Within HSE06 hybrid DFT, a (001)-oriented intermetallic NbGa surface (I41/amd) (19.7 Å film) is found to have a computed band gap of 0.00 eV. Within DFT (PBEsol), a (100) film of cadmium mercury sulfide (CdHgS2) (about 10 Å thick ({110} on the underlying cubic axes), with Te for the outermost S) is found to have a computed band gap of 0.47 eV. Within DFT (PBEsol), HfTiNi2GaBi (Fdd2) (remark: doubtful) is found to have a computed band gap of 0.37 eV. intermetallic NiMn (P2/m) was studied in HSE06 hybrid DFT, where its computed band gap equals 0.00 eV. In experiments on NiMn (L1_0, P4/mmm), the band gap is 0 eV (a metal, no gap).